Simulation summary

Compound & Functional & Remark & Log10 of an upper bound on the high-pressure rate constant in s⁻¹ (200 °C) & Log10 of an upper bound on the high-pressure rate constant in s⁻¹ (300 °C) & Log10 of an upper bound on the high-pressure rate constant in s⁻¹ (400 °C) \\
\hline
gas-phase reaction TaCl3 → TaCl2 + Cl & a collision-limit estimate on ωB97M(2)//PBE0-D3(BJ) & not checked against measurements; a ground state's spin is unsure & -34.5 & -25.6 & -19.3 \\
gas-phase reaction AlHCl2 → AlCl2 + H & a collision-limit estimate on ωB97M-V//PBE0-D3(BJ) & not checked against measurements & -22.7 & -15.9 & -11.0 \\
the gas-phase reaction [V(SH)4]2 → 2 V(SH)4 & a collision-limit estimate on CCSD(T)//PBE0-D3(BJ) & not checked against measurements; a ground state's spin is unsure; a large T1 diagnostic & 9.6 & 11.5 & 12.8 \\
gas-phase reaction BBr → B + Br & a collision-limit estimate on CCSD(T)//PBE0-D3(BJ) & not checked against measurements & -30.9 & -22.8 & -17.1 \\